Computed values

Calculations on a neutral platinum vacancy (V_Pt) (6-fold site) in SrCaPt8B2 (P-31m) (36-atom cell, from the pure elements) with PBEsol yield a defect formation energy of 0.8 eV. Calculations on a neutral antimony vacancy (V_Sb) (site 1 of 3) in B6P2AsSb3 (P3m1) (48-atom cell, from the pure elements) with HSE06 (remark: doubtful: it includes the strain energy of another functional's geometry) yield a defect formation energy of 5.0 eV. With PBEsol, we obtain for neutral antisite selenium on the silver sublattice (Se_Ag) in SrAgCrSe3 (P2_1/m) (24-atom cell, from the pure elements) a defect formation energy of 1.5 eV. Calculations on a neutral Gd vacancy in GdH3 (P-3c1) (24-atom cell, Gd-rich) with r²SCAN (remark: doubtful: it includes the strain energy of another functional's geometry) yield a defect formation energy of 7.4 eV. With r2SCAN+SOC, we obtain for neutral antisite germanium on the tantalum sublattice (Ge_Ta) in Ta6AlGe (Pm-3) (32-atom cell, from the pure elements) (remark: doubtful: it includes the strain energy of another functional's geometry) a defect formation energy of -0.1 eV. With PBEsol, we obtain for neutral antisite indium on the silver sublattice (In_Ag) in SrAg4In8 (C2/m) (26-atom cell, from the pure elements) a defect formation energy of 0.6 eV. Calculations on a neutral cobalt vacancy (V_Co) (site 3 of 3) in Co5Ge (Cmmm) (36-atom cell, Co-rich) with r2SCAN+rVV10 (remark: doubtful: it includes the strain energy of another functional's geometry) yield a defect formation energy of 1.5 eV. With r2SCAN-L, we obtain for a neutral gold vacancy (V_Au) in Mg8AuAl2 (Immm) (44-atom cell, from the pure elements) (remark: doubtful: it includes the strain energy of another functional's geometry) a defect formation energy of 2.0 eV. With r2SCAN-L, we obtain for neutral carbon at an interstitial site (C_i) in BaFe2Al9 (P6/mmm) (24-atom cell, from the pure elements) (remark: doubtful: it includes the strain energy of another functional's geometry) a defect formation energy of 2.3 eV. Calculations on neutral antisite aluminum on the hafnium sublattice (Al_Hf) in HfCu2Al (P6_3/mmc) (32-atom cell, from the pure elements) with LDA (remark: doubtful: it includes the strain energy of another functional's geometry) yield a defect formation energy of 1.5 eV. Calculations on a neutral zinc vacancy (V_Zn) (site 1 of 6) in Zn6SeTe5 (Pm) (24-atom cell, from the pure elements) with HSE06 (remark: doubtful: it includes the strain energy of another functional's geometry) yield a defect formation energy of 3.4 eV. With r²SCAN, we obtain for a neutral Sb-on-Te antisite (4-fold site) in a sheet of Sb2Te5 (35-atom cell, Sb-rich) (remark: doubtful: it includes the strain energy of another functional's geometry) a defect formation energy of 0.6 eV. With PBEsol, we obtain for neutral interstitial copper (Cu_i) in half-Heusler MgCuSb (24-atom cell, from the pure elements) a defect formation energy of 1.4 eV. Calculations on neutral oxygen at an interstitial site (O_i) in Ca6Pt5Au (Immm) (24-atom cell, from the pure elements) with HSE06 (remark: doubtful: it includes the strain energy of another functional's geometry) yield a defect formation energy of -2.6 eV. With HSE06, we obtain for neutral antisite silicon on the copper sublattice (Si_Cu) (next to 6 Cu and 6 Si) in Cu3Si2 (R-3m) (35-atom cell, Si-rich) (remark: doubtful: it includes the strain energy of another functional's geometry) a defect formation energy of 1.4 eV. With HSE06, we obtain for a neutral indium vacancy (V_In) (next to 2 In and 10 Sn) in In3Sn5 (Pmmm) (32-atom cell, In-rich) (remark: doubtful: it includes the strain energy of another functional's geometry) a defect formation energy of 0.3 eV. Calculations on a neutral Sr vacancy (site 2 of 2) in Sr4MoVO8 (Cmmm) (28-atom cell, from the pure elements) with WC (remark: doubtful: it includes the strain energy of another functional's geometry) yield a defect formation energy of 4.3 eV. With r²SCAN, we obtain for a neutral zirconium vacancy (V_Zr) (site 3 of 5) in Zr4InN (P2/m) (24-atom cell, from the pure elements) a defect formation energy of 2.0 eV. Calculations on neutral antisite selenium on the indium sublattice (Se_In) in a sheet of InSbSSe2 (35-atom cell, from the pure elements) with r2SCAN+D3(BJ) (remark: doubtful: it includes the strain energy of another functional's geometry) yield a defect formation energy of 2.6 eV. With r2SCAN+D3(BJ), we obtain for a neutral nitrogen vacancy (V_N) (site 1 of 2) in ScInAlN3 (C2/c) (36-atom cell, from the pure elements) a defect formation energy of 3.7 eV. Calculations on neutral hydrogen at an interstitial site (H_i) in Cd2HgTe3 (P3m1) (36-atom cell, from the pure elements) with SCAN (remark: doubtful: it includes the strain energy of another functional's geometry) yield a defect formation energy of 1.2 eV. Calculations on a neutral tantalum vacancy (V_Ta) (next to 10 Ir and 2 Ta) in Ta3Ir5 (Cmmm) (32-atom cell, Ir-rich) with BEEF-vdW (remark: doubtful: it includes the strain energy of another functional's geometry) yield a defect formation energy of 1.0 eV. Calculations on a neutral gallium vacancy (V_Ga) (site 7 of 7) in Ga7AlAs2Sb6 (Pm) (32-atom cell, from the pure elements) with PET-OMat-S (machine-learned potential) yield a defect formation energy of 2.1 eV. With TM, we obtain for neutral interstitial oxygen (O_i) in MgZnGa4O8 (R3m) (28-atom cell, from the pure elements) (remark: doubtful: it includes the strain energy of another functional's geometry) a defect formation energy of 2.4 eV.